Computed values

formula  symmetry  case  method  remark  Arrhenius activation energy at 300 °C of the net-transport (not tracer) diffusivity of Ti (along a) [eV]  log10 of the net-transport (not tracer) diffusivity of Ti in cm²/s at 100 °C (along a)  log10 of the net-transport (not tracer) diffusivity of Ti in cm²/s at 300 °C (along a)  log10 of the net-transport (not tracer) diffusivity of Ti in cm²/s at 400 °C (along a)
Al2Ti  Cmmm  0.2 at.% excess Al, with the a axis shorter than b  RPBE + transition-state theory with r²SCAN vibrations  the same calculation in r2SCAN missed its lab check on diffusion in compounds; a lower path may exist  2.61  -38.3  -26.2  -22.8